First-principles data

At the r2SCAN meta-GGA level, TaLaO4 (space group Cmc21) (under uniaxial strain of +3% in the [100] direction, other dimensions fixed) shows a calculated E_gap of 3.63 eV.
According to r2SCAN+rVV10, hexagonal NiMg2 (space group P6222) has a calculated E_gap of 0.00 eV.
At the SCAN+rVV10 level, WMo3Zr2O16 (space group P1) (ε_biax = -0.5% in the (001) plane) shows a calculated E_gap of 3.35 eV.
According to vdW-DF, Mn4Pd4Pt5 (space group I4/m) has a calculated E_gap of 0.00 eV.
According to DFT-LDA, Al2Ga2Se3S (space group P3m1) (under 4 GPa) has a calculated E_gap of 0.50 eV.
According to rVV10, Ta3Zr2CN4 (space group P3m1) has a calculated E_gap of 0.00 eV.
According to HSE06 hybrid DFT, PbZnSSe (space group R3m) (at 0.5 GPa) has a calculated E_gap of 0.93 eV.
At the HSE06 hybrid DFT level, Rb2Si2Se5 (space group C2/c) (ε_biax = -2.4% in the (001) plane) shows a calculated E_gap of 3.52 eV.